Calculated properties

## Si$_2$CN$_4$(100) on Ca$_4$Sb$_2$O(001)
r2SCAN+rVV10 with HSE06 band edges results
valence offset (film less substrate): -2.15 eV
conduction offset (film less substrate): 2.26 eV